| Formula | Symmetry | Theory | Result |
|---|---|---|---|
| Ca4GaSi3 | Pmm2 | DFT (r2SCAN) | density 2.68 g cm⁻³; energy relative to competing phases -2 meV atom⁻¹; cohesive energy 3.76 eV/atom; density of states at the Fermi level 0.22 per eV per atom |
| AgCuZnGeTe4 | I-4 | DFT (r2SCAN) | total magnetic moment per atom 0.00 μ_B/atom |
| In6Sn | R-3 | DFT (r2SCAN) | density 7.12 g cm⁻³; cohesive energy 2.50 eV/atom; density of states at the Fermi level 0.43 per eV per atom |
| SrGa2Te4 | Cccm | DFT (r2SCAN) | formation energy from the elements -0.89 eV/atom |